Within r2SCAN meta-GGA, the (0 0 1) facet of PrRh2P2 [P4/nmm] (outermost layer a half-occupied layer of P, subsurface Pr) is found to have a workfunction of 4.12 eV.
Within r2SCAN+rVV10, ordered CaI0.5Cl1.5 [C2/m] is found to have a calculated direct gap E_g^dir of 4.54 eV and a calculated band gap with SOC of 4.38 eV.
The (001) surface of CuMg2InS4 [I-42m] (ending in half a plane of CuIn over 2 S, from the bulk band edges) was studied in HSE06 hybrid DFT, where its EA equals 3.04 eV.
The (001) surface of ZrVO4 [P2/c] (ending in O over O and ZrV) was studied in r2SCAN+U, where its surface energy per unit area equals 1.47 J m⁻².
Within r2SCAN meta-GGA, the (031) surface of Ge5Si11 [P1] (ending in Ge5Si11 over Ge5Si11) is found to have an average surface energy of the two slab faces of 1.50 J m⁻² and a mean tensile surface stress τ (in-plane average) of 0.4 N/m.
The (0001) facet of IrO3 [P6_322] (outermost layer a half-occupied layer of O, subsurface Ir) was studied in r2SCAN meta-GGA, where its mean tensile surface stress (τ_11 + τ_22)/2 equals -0.7 N/m.
Within r2SCAN meta-GGA, AlTa7N8 [Fm-3m] is found to have a ΔH_f of -1.02 eV atom⁻¹.
Within PBE0, a Hf–Si defect pair (Hf_La–Si_La) in hexagonal La2O3 (remark: the host may rearrange around Hf_La–Si_La(0)) is found to have a binding energy of the complex (Hf_La^{•} + Si_La′ -> (Hf_La–Si_La)^{×}, positive if bound) of 0.74 eV.
Within r2SCAN meta-GGA, a vacancy–H defect pair (V_Al–H_i) in zincblende AlAs [F-43m] (remark: v_Al–H_i can rearrange into a lower defect) is found to have an E(+/0) - E_VBM of -0.04 eV, an E(0/−) - E_VBM of 0.53 eV and an E(−/2−) - E_VBM of 0.85 eV.
Within r2SCAN meta-GGA, the (0 0 1) facet of TiCuGe [Pnma] (outermost layer a half-occupied layer of Cu, subsurface Cu and, on the other side, outermost layer a half-occupied layer of Cu, subsurface Ge) is found to have an average surface energy of the two slab faces of 1.83 J m⁻² and a mean tensile surface stress τ (in-plane average) of 2.0 N/m.
The (112) surface of YVO4 [Cmcm] (ending in O over O, from the bulk band edges) was studied in HSE06 hybrid DFT, where its ionization potential equals 8.63 eV.
The (101) surface of NdRuAsO [P4/nmm] (ending in As over RuO) was studied in r2SCAN meta-GGA, where its Δz of surface As (positive away from the slab center) equals -0.03 Å.
Al on Ga's site in Cu2GaAlSe4 [I-42m] (in the growth that favours it most) was studied in r2SCAN with HSE06 band edges, where its defect formation energy at the valence band maximum (q = 0) equals -0.01 eV.
Within r2SCAN with HSE06 band edges, substitutional Mg on the La site (Mg_La) in La3AlO6 [Cmc2_1] (site 8b at 0.19 0.39 0.04, in the growth that favours it most) (remark: further charges may be stable) is found to have a formation energy ΔE_f with the Fermi level at the center of the bandgap of 0.69 eV.
Within r2SCAN+rVV10, the (1 0 0) facet of Sr3Al2Bi4 [C2/c] (outermost layer a half-occupied layer of Sr, subsurface Bi) is found to have a Δz of surface Sr (positive away from the slab center) of -0.32 Å.
The (0 1 0) facet of NaAl5Ti2O12 [Pbam] (outermost layer a half-occupied layer of NaAl, subsurface O) was studied in r2SCAN meta-GGA, where its Δz of surface Na (positive away from the slab center) equals -0.28 Å and its Δz of surface Al (positive away from the slab center) equals -0.99 Å.
Within r2SCAN meta-GGA, the (0 0 1) facet of Ba2IrO5 [Pnma] (outermost layer Ba, subsurface O) is found to have a mean tensile surface stress (τ_11 + τ_22)/2 of 0.7 N/m.
Sr on Au's site in SrAu2S2 [I41/amd] was studied in r2SCAN+rVV10 with HSE06 band edges, where its unpaired electron count at charge +1 equals 0.00, its unpaired electron count at charge 0 equals 1 and its unpaired electron count at charge -1 equals 0.00.
Substitutional S on the O site (S_O) in Sn3O4 [P4_2/mbc] (site 8h at 0.1 0.62 0, in the growth that favours it most) was studied in r2SCAN with HSE06 band edges, where its defect formation energy at the valence band maximum (q = 0) equals 1.05 eV.
Within r2SCAN meta-GGA, the (0 1 0) facet of Y2Mg [Cmcm] (outermost layer Mg, subsurface Y) is found to have a mean tensile surface stress (τ_11 + τ_22)/2 of 0.2 N/m.
A vacancy on the Sn sublattice (V_Sn) in stannite-type Cu2ZnSnSe4 (in the growth that favours it most) was studied in r2SCAN with HSE06 band edges, where its defect formation energy at the valence band maximum (q = +2) equals 2.69 eV, its defect formation energy at the valence band maximum (q = +1) equals 2.80 eV, its defect formation energy at the valence band maximum (q = -1) equals 3.56 eV, its defect formation energy at the valence band maximum (q = -2) equals 3.85 eV and its defect formation energy at the valence band maximum (q = -3) equals 5.03 eV.
Within r2SCAN meta-GGA, the (1 0 0) facet of CuWO4 [P-1] (outermost layer O, subsurface O, CuW, O, O and O) is found to have a surface energy per unit area of 0.37 J m⁻².
Substitutional Ba on the Rb site (Ba_Rb) in RbKS [Pnma] (in the growth that favours it most) was studied in r2SCAN+rVV10 with HSE06 band edges, where its formation energy ΔE_f with the Fermi level at the center of the bandgap equals -0.33 eV.
Within r2SCAN meta-GGA, the (0001) facet of Sc6WO12 [R-3] (outermost layer 3 O, subsurface 3 O and 3 Sc) is found to have a Δz of surface O (positive away from the slab center) of -0.07 Å.